Within HSE06 hybrid DFT, hexagonal YCu3B2 (P6/mmm, hexagonal) is found to have a calculated energy gap of 0.00 eV.